Calculated properties

YScGa6 (space group P4/mmm, tetragonal) by r²SCAN → reflectance (450 nm) 71 %, reflectance (550 nm) 71 %, reflectance (633 nm) 69 %, reflectance (650 nm) 69 %
Ca2Au3Zn4Sn (space group P-4m2, tetragonal) by r²SCAN → width of hyperbolic range 0.00 eV, mean interband ε2 from 800 to 2500 nm 38
PdCu5Au6 (space group Cmmm, orthorhombic) by r²SCAN → plasma frequency 6.94 eV, rms Fermi velocity 9.77 ×10⁵ m/s, resistivity times mean free path 10.5 ×10⁻¹⁶ Ω m², lowest plasma frequency 6.92 eV, highest plasma frequency 6.98 eV, resistivity times mean free path along best axis 10.1 ×10⁻¹⁶ Ω m²
Sc2PdAl6 (space group P-3m1, trigonal) by r²SCAN → energy of formation -0.5 eV per atom